Calculated properties

| formula | space group | case | method | result |
|---|---|---|---|---|
| Ta5Nb | P-3m1 | -1.5% uniaxial deformation along [0001] | DFT (PBEsol) | DOS near EF (about ±0.2 eV) 1.268 states/eV per atom; strain energy Es 2.487 meV/atom; uniaxial tensile stress (negative in compression) -3.058 GPa |
| Si5Ge3C2 | Cm | at a pressure of 9 GPa | r2SCAN meta-GGA | cell parameter a 11.77 Å; cell length b 3.476 Å; c 8.668 Å; mass density 4.132 g/cm^3; nearest-neighbor distance averaged over all atoms 1.998 Å; minimum distance from Si to its nearest neighbors 1.879 Å |
| Cd3HgTe4 | Pm-3m | - | rMS-RPBEl | mean atomic volume 28 Å³/atom |
| CeGa | Cmcm | - | r2SCAN+SOC | net magnetization 0.6 Bohr magnetons per atom |